Computed values

| formula | space group | case | functional | remark | result | lab value |
|---|---|---|---|---|---|---|
| Mn4TaHf3 | P4/mmm | Bi-on-Ta substitution (Bi_Ta), substituted fraction x = 1/4 | r²SCAN | - | lattice constant a 3.143 Å; lattice constant c 12.60 Å; mean distance from the doped site to its 8 nearest neighbours 2.731 Å; change in volume per atom 1.013 % | - |
| SnGe3SeTe3 | Pm | Cu-on-Sn substitution (Cu_Sn), substituted fraction x = 1/4 | r²SCAN | - | lattice constant a 7.196 Å; lattice constant b 4.135 Å; lattice constant c 7.944 Å; mean distance from the doped site to its 6 nearest neighbours 3.051 Å; change in volume per atom -1.300 % | - |
| AlIn3Sb3As | Amm2 | - | r²SCAN | - | lattice constant a 4.488 Å; lattice constant b 8.982 Å; lattice constant c 12.71 Å; density 5.263 g/cm³; mean distance to the nearest neighbour 2.668 Å; mean distance from Sb to its 4 nearest neighbours 2.776 Å | - |
| rock-salt BaO | - | - | GGA-PBEsol | - | lattice constant a 5.490 Å | a = 5.5 Å (fcc) |
| La4O | R-3m | - | GGA-PBEsol | - | lattice constant a 7.202 Å; lattice constant c 8.845 Å | - |
| Sn4MgSe5 | C2/m | Bi-on-Sn substitution (Bi_Sn) (site 2 of 2), substituted fraction x = 1/12 | r²SCAN | - | lattice constant a 7.216 Å; lattice constant b 4.142 Å; lattice constant c 17.76 Å; change in volume per atom 0.876 % | - |
| TiZr3SeTe7 | P3m1 | I-on-Te substitution (I_Te) (site 6 of 7), substituted fraction x = 1/21 | r²SCAN+D3(BJ) | - | lattice constant a 3.905 Å; lattice constant c 26.61 Å; mean distance from the doped site to its 3 nearest neighbours 2.996 Å; change in volume per atom 0.748 % | - |
| Ti5Mn4Cu | P4/mmm | - | r²SCAN | doubtful | lattice constant a 3.013 Å; lattice constant c 15.20 Å; density 6.293 g/cm³; mean distance to the nearest neighbour 2.591 Å; shortest distance between two atoms 2.550 Å | - |
| AgCo | P-3m1 | - | r²SCAN | - | lattice constant a 2.701 Å; lattice constant c 18.10 Å | - |
| Zn2CdMgO4 | P2/m | In-on-Cd substitution (In_Cd), substituted fraction x = 1/4 | r²SCAN | - | lattice constant a 5.362 Å; lattice constant b 3.113 Å; lattice constant c 5.410 Å; mean distance from the doped site to its 6 nearest neighbours 2.190 Å; change in volume per atom 1.200 % | - |
| Sn2MnHf6 | P-62m | Bi-on-Sn substitution (Bi_Sn), substituted fraction x = 1/6 | r²SCAN | - | lattice constant a 7.925 Å; lattice constant c 3.445 Å; mean distance from the doped site to its 11 nearest neighbours 3.129 Å; change in volume per atom 0.579 % | - |
| CdTlSbBr6 | P312 | - | r²SCAN | - | lattice constant a 7.219 Å; lattice constant c 7.226 Å | - |
| TiGaCr3Se8 | R3m | - | r²SCAN | - | lattice constant a 7.410 Å; lattice constant c 17.91 Å | - |
| Cu2HgSiS2Te2 | C2 | - | r²SCAN | - | lattice constant a 12.30 Å; lattice constant b 5.821 Å; lattice constant c 5.802 Å | - |
| B2 RuV | Pm-3m | Sb-on-vanadium substitution (Sb_V), substituted fraction x = 1/16 | r²SCAN | doubtful: the cells may be in different spin or electronic states, so their differences needn't come from the stated change | lattice constant a 3.012 Å; mean distance from the doped site to its 8 nearest neighbours 2.662 Å; change in volume per atom 2.632 % | - |
| VAg2AsO6 | P-1 | Nb-on-vanadium substitution (Nb_V), substituted fraction x = 1/4 | r²SCAN | - | lattice constant a 6.379 Å; lattice constant b 6.495 Å; lattice constant c 7.192 Å; mean distance from the doped site to its 4 nearest neighbours 1.921 Å; change in volume per atom 2.423 % | - |
| VIrCoGa | F-43m | Au substituting for Co, 1 in 8 | r²SCAN | - | lattice constant a 5.967 Å; mean distance from the doped site to its 8 nearest neighbours 2.665 Å; change in volume per atom 1.810 % | - |
| Li8N2Te | I41md | Se substituting for Te, 1 in 4 | r²SCAN | - | lattice constant a 7.132 Å; lattice constant c 10.12 Å; mean distance from the doped site to its 12 nearest neighbours 2.916 Å; change in volume per atom -1.661 % | - |
| YLuO4 | Cm | - | HSE06 | - | lattice constant a 6.779 Å; lattice constant b 3.642 Å; lattice constant c 6.114 Å; density 7.253 g/cm³; mean distance to the nearest neighbour 1.966 Å; β of the conventional cell 95.86 ° | - |
| α-OsP4 | P21/c | - | r²SCAN | - | lattice constant a 4.709 Å; lattice constant b 4.695 Å; lattice constant c 7.120 Å | - |
| Ba2Au3AgGa4 | P-4m2 | - | r²SCAN | - | lattice constant a 4.657 Å; lattice constant c 10.53 Å | - |
| Au3O4 | P21/c | Pd substituting for Au (site 2 of 2), 1 in 12 | r²SCAN | - | lattice constant a 3.940 Å; lattice constant b 9.022 Å; lattice constant c 5.649 Å; mean distance from the doped site to its 4 nearest neighbours 2.029 Å; change in volume per atom -1.386 % | - |
| BiSnAu2 | P-6m2 | Pb-on-Bi substitution (Pb_Bi), substituted fraction x = 1/8 | r²SCAN | - | lattice constant a 4.481 Å; lattice constant c 5.636 Å; mean distance from the doped site to its 6 nearest neighbours 2.960 Å; change in volume per atom -0.075 % | - |
| Sn2Zn2Ba3 | C2/m | - | r²SCAN | - | lattice constant a 12.63 Å; lattice constant b 5.093 Å; lattice constant c 8.254 Å | - |